Simulation summary

According to WC, Sc<sub>5</sub>SnTe<sub>4</sub> (No. 87) (remark: doubtful: it includes the strain energy of another functional's geometry) has an energy of formation of -1.10 eV per atom.

At the GGA-PBEsol level, Hf<sub>4</sub>AlC<sub>2</sub>Se (No. 187) shows an energy of formation of -1.00 eV per atom.